Computed values

* InCr2Se4 [#227]: r²SCAN minimum Cr–Se interatomic distance 2.59 Å, minimum In–Se interatomic distance 2.63 Å
* Li5Rh3O8 [#2]: r²SCAN minimum Rh–O interatomic distance 1.99 Å, minimum Li–O interatomic distance 2.05 Å
* Ba8W3Re2O24 [#166]: r²SCAN minimum W–O interatomic distance 1.77 Å, minimum Re–O interatomic distance 1.82 Å, minimum Ba–O interatomic distance 2.54 Å
* UCl3F [#12]: r2SCAN+rVV10 minimum U–F interatomic distance 2.16 Å, minimum U–Cl interatomic distance 2.63 Å
* (NH4)2Cu2P6O18·8H2O [#2]: r2SCAN+rVV10 minimum H–O interatomic distance 0.97 Å, minimum N–H interatomic distance 1.02 Å, minimum P–O interatomic distance 1.49 Å, minimum Cu–O interatomic distance 1.92 Å
* C32H30Cu2N6O6 [#2]: r2SCAN+rVV10 minimum H–C interatomic distance 1.08 Å, minimum H–O interatomic distance 1.20 Å, minimum C–O interatomic distance 1.29 Å, minimum N–C interatomic distance 1.30 Å, smallest carbon–carbon separation d_min 1.38 Å, minimum Cu–O interatomic distance 1.87 Å
* Na2AmO3 [#15]: r²SCAN minimum Am–O interatomic distance 2.18 Å, minimum Na–O interatomic distance 2.37 Å
* Ca2TiIr3 [P63/mmc]: r²SCAN minimum Ti–Ir interatomic distance 2.60 Å, smallest calcium–calcium separation d_min 2.89 Å
* Rb2K2RuO4 [#12]: r²SCAN minimum Ru–O interatomic distance 1.89 Å, minimum K–O interatomic distance 2.72 Å, minimum Rb–O interatomic distance 2.78 Å
* TaRh5Al4 [#123]: r²SCAN minimum Rh–Al interatomic distance 2.55 Å, minimum Ta–Rh interatomic distance 2.81 Å
* TiPtAl [#194]: r²SCAN minimum Pt–Al interatomic distance 2.51 Å, minimum Ti–Al interatomic distance 2.77 Å, minimum Ti–Pt interatomic distance 2.86 Å
* YRuAsO [#129]: r²SCAN minimum Y–O interatomic distance 2.26 Å, minimum Ru–As interatomic distance 2.41 Å
* Ti4CrRu3 [#123]: r²SCAN minimum Ti–Ru interatomic distance 2.65 Å, minimum Ti–Cr interatomic distance 2.67 Å
* FrK3Se2 [Pmc21]: r2SCAN+rVV10 minimum K–Se interatomic distance 3.16 Å, minimum Fr–Se interatomic distance 3.59 Å
* Ca2FeIr4Si3 [#115]: r²SCAN minimum Ir–Si interatomic distance 2.40 Å, minimum Fe–Ir interatomic distance 2.43 Å, minimum Ca–Ir interatomic distance 3.14 Å
* C8H9BrN2O [#4]: r2SCAN+rVV10 minimum H–N interatomic distance 1.02 Å, minimum C–H interatomic distance 1.08 Å, minimum C–O interatomic distance 1.24 Å, smallest carbon–carbon separation d_min 1.38 Å, minimum C–Br interatomic distance 1.90 Å
* VIr [#65]: r²SCAN smallest vanadium–vanadium separation d_min 2.51 Å, minimum V–Ir interatomic distance 2.56 Å
* CaLa2Ni8Pt [#166]: r²SCAN smallest nickel–nickel separation d_min 2.39 Å, minimum Ni–Pt interatomic distance 2.71 Å, minimum Ca–Ni interatomic distance 2.90 Å, minimum La–Ni interatomic distance 2.90 Å
* TcHBrCl6 [#1]: r2SCAN+rVV10 minimum H–Cl interatomic distance 1.40 Å, minimum Tc–Cl interatomic distance 2.26 Å, minimum Br–Cl interatomic distance 2.39 Å
* Mg3NpZr2N6 [#12]: r²SCAN minimum Zr–N interatomic distance 2.22 Å, minimum Mg–N interatomic distance 2.23 Å, minimum Np–N interatomic distance 2.31 Å
* Ni15CuGe4 [P4/mmm]: r²SCAN minimum Ni–Ge interatomic distance 2.47 Å, minimum Ni–Cu interatomic distance 2.48 Å, smallest nickel–nickel separation d_min 2.48 Å
* Ti2Pd2InAl [P-6m2]: r²SCAN minimum Pd–Al interatomic distance 2.61 Å, minimum Pd–In interatomic distance 2.61 Å, smallest titanium–titanium separation d_min 2.64 Å
* PdAgAu [#107]: r²SCAN minimum Pd–Ag interatomic distance 2.82 Å, minimum Pd–Au interatomic distance 2.83 Å
* Rb3AuSi4 [Pmmn]: r²SCAN smallest silicon–silicon separation d_min 2.39 Å, minimum Au–Si interatomic distance 2.52 Å, minimum Rb–Au interatomic distance 3.45 Å